First-principles data

We ran r2SCAN on AgNiSc2C (space group P4/mmm, no. 123) and found that its total magnetic moment per atom is 0.00 μB per atom.
When Pu2S3O12 (space group C2/c, no. 15) is calculated with r2SCAN+U, the cell volume per atom is 18.5 Å³/atom.
We ran r2SCAN on Hf2MoAl (space group P4/mmm) and found that its average Bader charge of Hf is 1.01 e, its average Bader charge of Mo is -1.25 e and its average Bader charge of Al is -0.77 e.
We ran r2SCAN+rVV10 on NbPbCsS4 (space group P2_1/m, no. 11) and found that its calculated bandgap energy is 2.44 eV.
We ran r2SCAN on AlFe4Y4 (space group C2/m, no. 12) and found that its C46 is -5.8 GPa.
When TiTeSe4 (space group C2/m) is calculated with r2SCAN+rVV10, the average Bader charge of Ti is 1.73 e, the average Bader charge of Te is 0.93 e and the average Bader charge of Se is -0.67 e.
We ran r2SCAN on AgBiCdF6 (space group P-6) and found that its average Bader volume of Ag is 18.2 Å^3, its average Bader volume of Bi is 14.9 Å^3, its average Bader volume of Cd is 13.2 Å^3 and its average Bader volume of F is 11.9 Å^3.
We ran r2SCAN on RhYP (space group I4_1md, no. 109) and found that its electronic density of states at the Fermi level N(E_F) is 0.44 per eV per atom.
When In2NiBa6 (space group P2_1/c, no. 14) is calculated with r2SCAN, the magnetic moment at the Ni site is 0.13 Bohr magnetons and the magnetic moment at the In site is 0.32 Bohr magnetons.
When NdGa6 (space group P4/nbm) is calculated with r2SCAN, the electronic density of states at the Fermi level N(E_F) is 0.12 per eV per atom.
We ran r2SCAN+rVV10 on C13H16N4O3 (space group P-1, no. 2) and found that its shortest H–N distance is 1.01 Å, its shortest C–H distance is 1.09 Å, its shortest C–N distance is 1.16 Å, its shortest C–O distance is 1.21 Å and its shortest C–C bond length is 1.38 Å.
We ran HSE06 on GaBiCaO4 (space group Cmcm, no. 63) and found that its calculated E_g (direct) is 3.36 eV, its calculated SOC-corrected band gap is 2.34 eV and its calculated minimum direct band gap with spin-orbit coupling is 2.82 eV.
We ran r2SCAN on Pt2Ca8Ge (space group Cm, no. 8) and found that its ω_p is 2.00 eV, its root-mean-square Fermi velocity is 3.15 ×10⁵ m/s, its resistivity–mean free path product (ρλ) is 41.2 ×10⁻¹⁶ Ω m², its minimum unscreened plasma frequency is 1.12 eV, its largest principal plasma frequency is 2.60 eV and its resistivity scaling figure of merit ρλ for the best axis is 25.4 ×10⁻¹⁶ Ω m².
We ran r2SCAN + spin-orbit coupling on Sc2SrO4 (space group Cmcm, no. 63) and found that its energy separation of the spin-split valence bands is 0.00 meV, its valence-band spin-splitting coefficient α is 0.00 eV Å, its CB spin splitting is 0.00 meV and its CB spin-splitting coefficient α is 0.00 eV Å.
We ran r2SCAN on CuNi5Co2 (space group Immm, no. 71) and found that its average Bader volume of Co is 10.6 Å^3, its average Bader volume of Ni is 10.8 Å^3 and its average Bader volume of Cu is 11.4 Å^3.
We ran r2SCAN+U on LiBa4Np3O12 (space group R-3) and found that its formation enthalpy is -3.22 eV/atom.